Simulation summary

| formula | space group | system | functional | remark | result |
|---|---|---|---|---|---|
| RuSi | Pm-3m, no. 221 | stretched along [111] with all other stress components relaxed to a constant 2 GPa hydrostatic tension, stress and strain in excess of their hydrostatic values | DFT-r2SCAN | past the first instability in r2SCAN | H(ε = 7.5%) − H(ε = 0) in tension 40.0 meV/atom; H(ε = 10%) − H(ε = 0) in tension 67.3 meV/atom; H(ε = 12.5%) − H(ε = 0) in tension 98.7 meV/atom; H(ε = 15%) − H(ε = 0) in tension 132.5 meV/atom; H(ε = 17.5%) − H(ε = 0) in tension 167.5 meV/atom; H(ε = 20%) − H(ε = 0) in tension 202.8 meV/atom |
| CoAl | Pm-3m, no. 221 | (110)[001] shear superimposed on a constant hydrostatic tensile stress of 2 GPa, other stress components relaxed, stress and strain relative to the hydrostatic state | DFT-r2SCAN | run without spin, though a magnetic state lies lower at the highest stress | strain enthalpy ΔH at shear strain γ = 1.4% 1.1 meV/atom; strain enthalpy ΔH at shear strain γ = 3.5% 6.9 meV/atom; strain enthalpy ΔH at shear strain γ = 7% 27.2 meV/atom; strain enthalpy ΔH at shear strain γ = 10.5% 59.5 meV/atom; strain enthalpy ΔH at shear strain γ = 14% 102.2 meV/atom; strain enthalpy ΔH at shear strain γ = 17.5% 153.0 meV/atom |
| GaSb | F-43m | under a constant hydrostatic tension of 2 GPa, in tension along [111], other stresses relaxed, stress and strain counted from the hydrostatic state | DFT-r2SCAN | - | H(ε = 1%) − H(ε = 0) in tension 0.8 meV/atom; H(ε = 2.5%) − H(ε = 0) in tension 5.2 meV/atom; H(ε = 5%) − H(ε = 0) in tension 20.1 meV/atom; H(ε = 7.5%) − H(ε = 0) in tension 43.1 meV/atom; H(ε = 10%) − H(ε = 0) in tension 72.1 meV/atom; H(ε = 12.5%) − H(ε = 0) in tension 105.4 meV/atom |
| ZrN | Fm-3m | under a constant hydrostatic pressure of 4 GPa, in tension along [100], other stresses relaxed, stress and strain counted from the hydrostatic state | DFT-r2SCAN | - | H(ε = 1%) − H(ε = 0) in tension 1.9 meV/atom; H(ε = 2.5%) − H(ε = 0) in tension 11.2 meV/atom; H(ε = 5%) − H(ε = 0) in tension 41.3 meV/atom; H(ε = 7.5%) − H(ε = 0) in tension 84.9 meV/atom |